Computed values

compound  case  functional  remark  result
(0001) face of ruthenium with atomic oxygen adsorbed in one of every four hcp hollows (2×2 periodicity)  tricarbonyl(2,3-dimethylbutadiene)ruthenium adsorbed, 1.01 nm² cell  r2SCAN+rVV10  -  difference in cell dipole moment, after minus before adsorption (positive if its positive end points outward) 0.60 e Å; adsorption-induced change in work function, ΔW -1.10 eV; zero-point energy (ZPE) contribution to the adsorption energy -0.01 eV; entropy of adsorption in the harmonic approximation at 250 °C and 1 bar -266 J/(mol K)
dried amorphous SiO2 with 1.4 × 10¹⁴ free OH/cm² and strained, exposed surface Si  MoOCl4 adsorbed, 1.45 nm² cell  r2SCAN+rVV10  one patch of a glass that a learned potential made; the slab has a lower form  difference in cell dipole moment, after minus before adsorption (positive if its positive end points outward) 0.26 e Å; zero-point energy (ZPE) contribution to the adsorption energy 0.01 eV; entropy of adsorption in the harmonic approximation at 250 °C and 1 bar -183 J/(mol K)
NH2/NH-terminated amorphous Si3N4 (4.3 NH2/nm², 4.3 NH/nm²)  FC6H4NH2 adsorbed, 1.16 nm² cell  r2SCAN+rVV10  one patch of a glass that a learned potential made; the reference surface relaxed to a lower form; the slab has a lower form  difference in cell dipole moment, after minus before adsorption (positive if its positive end points outward) -0.38 e Å; zero-point energy (ZPE) contribution to the adsorption energy 0.04 eV; entropy of adsorption in the harmonic approximation at 250 °C and 1 bar -181 J/(mol K)
pristine W(110)  AlCl3 adsorbed, 1.13 nm² cell  r2SCAN+rVV10  -  difference in cell dipole moment, after minus before adsorption (positive if its positive end points outward) -0.19 e Å; adsorption-induced change in work function, ΔW 0.30 eV; zero-point energy (ZPE) contribution to the adsorption energy 0.01 eV; entropy of adsorption in the harmonic approximation at 250 °C and 1 bar -161 J/(mol K)
amorphous Ta2O5 with 4.7 OH per nm²  MoCl5 adsorbed, 1.27 nm² cell  r2SCAN+rVV10  includes a surface proton's move; one patch of a glass that a learned potential made; the slab has a lower form  difference in cell dipole moment, after minus before adsorption (positive if its positive end points outward) -1.34 e Å; zero-point energy (ZPE) contribution to the adsorption energy 0.03 eV; entropy of adsorption in the harmonic approximation at 250 °C and 1 bar -195 J/(mol K)
a-Al2O3 with an OH site density of 7.2 sites/nm²  pentakis(dimethylamido)tantalum adsorbed, 1.11 nm² cell  r2SCAN+rVV10  crowded by its periodic images; includes a rearrangement of the surface; one patch of a glass that a learned potential made; the slab has a lower form  difference in cell dipole moment, after minus before adsorption (positive if its positive end points outward) 0.28 e Å; zero-point energy (ZPE) contribution to the adsorption energy 0.15 eV; entropy of adsorption in the harmonic approximation at 250 °C and 1 bar -275 J/(mol K)
pristine Cu(110)  HfCl4 adsorbed, 1.08 nm² cell  r2SCAN+rVV10  -  difference in cell dipole moment, after minus before adsorption (positive if its positive end points outward) -0.16 e Å; adsorption-induced change in work function, ΔW 0.18 eV; zero-point energy (ZPE) contribution to the adsorption energy 0.02 eV; entropy of adsorption in the harmonic approximation at 250 °C and 1 bar -182 J/(mol K)
amorphous Si2N2O functionalized with NH2 at 1.7/nm², OH at 3.4/nm² and NH at 3.4/nm²  SiCl4 adsorbed, 1.18 nm² cell  r2SCAN+rVV10  one patch of a glass that a learned potential made; the slab has a lower form  difference in cell dipole moment, after minus before adsorption (positive if its positive end points outward) 0.02 e Å; zero-point energy (ZPE) contribution to the adsorption energy 0.01 eV; entropy of adsorption in the harmonic approximation at 250 °C and 1 bar -146 J/(mol K)
a-HfO2 with an OH site density of 6.7 sites/nm²  H2O adsorbed on a full inhibitor layer of hexanethiol (bound by HexSH + OH* → C6H13S* + H2O; 4.2 per nm²), 1.19 nm² cell  r2SCAN+rVV10  one patch of a glass that a learned potential made  difference in cell dipole moment, after minus before adsorption (positive if its positive end points outward) 0.16 e Å; zero-point energy (ZPE) contribution to the adsorption energy 0.10 eV; entropy of adsorption in the harmonic approximation at 250 °C and 1 bar -144 J/(mol K)
native oxide of molybdenum, modeled as amorphous MoO3 with 4.1 OH per nm²  butylphosphonic acid adsorbed, 1.46 nm² cell  r2SCAN+rVV10  one patch of a glass that a learned potential made  difference in cell dipole moment, after minus before adsorption (positive if its positive end points outward) 0.32 e Å; zero-point energy (ZPE) contribution to the adsorption energy 0.06 eV; entropy of adsorption in the harmonic approximation at 250 °C and 1 bar -231 J/(mol K)
bare (100) face of TiN  H2O adsorbed on a full inhibitor layer of acetylacetone (enol) (bound by Hacac → C5H7O2* + ½ H2; 3.4 per nm²), 1.78 nm² cell  r2SCAN+rVV10  -  difference in cell dipole moment, after minus before adsorption (positive if its positive end points outward) 0.02 e Å; adsorption-induced change in work function, ΔW -0.03 eV; zero-point energy (ZPE) contribution to the adsorption energy 0.12 eV; entropy of adsorption in the harmonic approximation at 250 °C and 1 bar -161 J/(mol K)
Cu2O(100) slab with 5.6 bridge-bonded OH per nm² (native Cu oxide model)  trimethoxy(propyl)silane adsorbed, 1.43 nm² cell  r2SCAN+rVV10  -  difference in cell dipole moment, after minus before adsorption (positive if its positive end points outward) 0.36 e Å; zero-point energy (ZPE) contribution to the adsorption energy 0.05 eV; entropy of adsorption in the harmonic approximation at 250 °C and 1 bar -218 J/(mol K)